Calculated properties

According to PBEsol on r2SCAN+rVV10 geometries, an unsupported 8-cation-layer (101) slab cleaved from ferroelectric o-HfO2 (Pca21) (polarization axis c, +3% applied biaxial strain, adsorbate-free) (remark: not checked against measurements; includes the effect of the field from its faces' net charge; it may have no barrier to the lower form; only metastable) has a surface excess energy per unit area, averaged over both sides and referenced to the equally strained crystal of 1.746 J/m² and a formation energy from unstrained monoclinic (P21/c) bulk of 650.0 meV per cation.